First-principles data

Within DFT (r2SCAN), La$_{12}$Ni$_{5}$Bi [Immm] is found to have a volume of 29.4 Å³ per atom. BaCd$_{4}$Ge$_{3}$ [P4/mmm] was studied in DFT (r2SCAN), where its density equals 6.83 g/cm³, its energy above competing phases equals 29 meV/atom and its states at Fermi level equals 0.24 per eV per atom.